First-principles data

SrSc2S4 [No. 62] by HSE06 -> calculated E_gap 2.32 eV
AcBiO4 [No. 36] by HSE06 -> calculated E_gap 2.26 eV
Cs2TlAs7 [No. 19] by HSE06 -> calculated E_gap 1.26 eV
K3NaGa4O8 [No. 14] by HSE06 -> calculated E_gap 4.86 eV
CaGd2ThAs4 [No. 10] by HSE06 -> calculated E_gap 0.00 eV
hexagonal NiSe by r²SCAN -> calculated E_gap 0.25 eV
GeSi4S6 [No. 216] by TASK -> calculated E_gap 3.19 eV
MgCdTe2 [No. 160] by HSE06 -> calculated E_gap 2.22 eV
B22P3S4 [No. 164] by HSE06 -> calculated E_gap 2.02 eV
BaN4 [No. 59] by r²SCAN -> calculated E_gap 0.00 eV
BiInO3 [No. 55], without spin polarization by r²SCANh -> calculated E_gap 3.85 eV
Cd3Te2S [No. 9] by HSE06 -> calculated E_gap 1.49 eV